compound & symmetry & theory & result \\
\hline
Ba2MoO6Y & P2_1/c & r2SCAN+U & magnetisation 0.078 T \\
Y6SiSe5 & C2/m & r2SCAN meta-GGA & interband ε2 (0.5 eV) 55; interband ε2 (0.75 eV) 23; interband ε2 (1 eV) 7.4; interband ε2 (1.25 eV) 3.5; interband ε2 (1.5 eV) 2.3; interband ε2 (2 eV) 2.1 \\